First-principles data

monoclinic HfO2 in P21/c, Te on O's site, on the O site with 4 Hf neighbours at a mean 2.20 Å, net spin 1 μB at charge +5 and 0 μB at charge +4, in a metastable form at charge +4
functional: HISS
remark: it has rearranged away from the named sites; one charge is never the lowest (negative U); an unsure charge correction; this method missed its lab check
transition level above valence band (+5/+4): 1.58 eV
transition level below conduction band (+5/+4): 4.99 eV

Si, Au_Si–F_i pair, spin-polarized, total moment 2 μB at charge state 0 and 1 μB at charge state -1
functional: HSE
remark: it has rearranged away from the named sites; the spin is unsure
transition level above valence band (0/-1): 0.89 eV
transition level below conduction band (0/-1): 0.25 eV

4H-SiC, point defect Be_C, at a cubic (k) C lattice site, total spin moment 1 μB in the -1 charge state and 0 μB in the -2 charge state
functional: HSE
remark: the same atoms are lower as another defect
transition level above valence band (-1/-2): 2.22 eV
transition level below conduction band (-1/-2): 0.92 eV
measured: SiC (6H, P63mc): defect level above the valence band 0.6 eV (for Be, acceptor, second of two levels, p-type, Hall effect); SiC (phase not stated): defect level above the valence band 0.6 eV (for Be, acceptor, second of two levels, simplified model analysis, Hall measurements)

W_Mo with an adjacent S vacancy in freestanding single-layer 2H-MoS2
functional: r²SCAN+rVV10 with spin–orbit coupling
remark: such values missed their lab check
transition level above valence band (0/-1): 1.55 eV
transition level below conduction band (0/-1): 0.18 eV
transition level relative to the vacuum level (0/-1): -4.58 eV